Computed values

ωB97M-V/SMD//B3LYP-D4 run on wet-etch reaction in which aqueous HF2⁻ breaks the Ge-Ge bond of germanium modeled as a Ge(GeH3)(OH)2-GeH3 cluster, 6 further explicit waters, etchant at 1 mol/L, associative path (remark: this method missed its lab check; the change with temperature is unreliable; ωB97M-V's barriers for Ge and SiGe are far above those from measured etch rates) finished: Gibbs energy barrier at 80 °C (largest rise from the reactants or any minimum reached first) = 134.5 kJ/mol, log10 of the Eyring rate per bond in s⁻¹ (80 °C, 1 mol/L of etchant) = -7.0
ωB97M-V/SMD//B3LYP-D4 run on H3PO4-induced rupture of the Si-O linkage in the Si(CH2NH2)(OH)2-OSiH3 cluster (a model of a low-k film or a silane monolayer) in aqueous solution, 3 further explicit waters, etchant at 1 mol/L, associative path (remark: this method missed its lab check; the change with temperature is unreliable) finished: Gibbs energy barrier at 80 °C (largest rise from the reactants or any minimum reached first) = 50.9 kJ/mol, log10 of the Eyring rate per bond in s⁻¹ (80 °C, 1 mol/L of etchant) = 5.3, Gibbs energy barrier at 160 °C (largest rise from the reactants or any minimum reached first) = 52.6 kJ/mol, log10 of the Eyring rate per bond in s⁻¹ (160 °C, 1 mol/L of etchant) = 6.6
ωB97M-V/SMD//B3LYP-D4 run on aqueous cleavage of the Sn-O bond of Sn(OH)3-OSn(OH)2CH3 (a cluster model of a tin-oxo resist) by acid hydrolysis with H3O⁺, 3 further explicit waters, etchant at 1 mol/L, hydrolysis (remark: this method missed its lab check; the change with temperature is unreliable; the metal has fewer neighbors than in many solids, so may react far more easily than its film; the metal may hold too few waters; ωB97M-V's barriers on metals are below measured ones; forms with a further bridge, which can be much lower, were left out) finished: Gibbs energy barrier at 80 °C (largest rise from the reactants or any minimum reached first) = 36.7 kJ/mol, log10 of the Eyring rate per bond in s⁻¹ (80 °C, 1 mol/L of etchant) = 7.4, Gibbs energy barrier at 160 °C (largest rise from the reactants or any minimum reached first) = 39.4 kJ/mol, log10 of the Eyring rate per bond in s⁻¹ (160 °C, 1 mol/L of etchant) = 8.2
ωB97M-V/SMD//B3LYP-D4 run on aqueous cleavage of the Si-B bond of SiH2(OH)-BH3⁻ (a cluster model of boron-doped silicon) by acid hydrolysis with H3O⁺, 3 further explicit waters, etchant at 1 mol/L, direct path with no adduct (remark: this method missed its lab check; the change with temperature is unreliable; probably too high, as the hydronium must stay beside the bond) finished: Gibbs energy barrier at 80 °C (largest rise from the reactants or any minimum reached first) = 81.4 kJ/mol, log10 of the Eyring rate per bond in s⁻¹ (80 °C, 1 mol/L of etchant) = 0.8, Gibbs energy barrier at 160 °C (largest rise from the reactants or any minimum reached first) = 95.3 kJ/mol, log10 of the Eyring rate per bond in s⁻¹ (160 °C, 1 mol/L of etchant) = 1.5